First-principles data

## rock-salt ZnO in Fm-3m, (110) surface, 10.7 Å film
PBEsol+U results
remark: doubtful: it includes the strain energy of another functional's geometry
specific surface energy: 1.7 J m⁻²

## rhombohedral AlLaO3(11-20) surface in R-3c, 8.0-Å-thick slab
r²SCAN results
mean nearest-neighbor separation: 1.961 Å
slab thickness between the outermost nuclei: 7.364 Å
minimum interatomic distance: 1.813 Å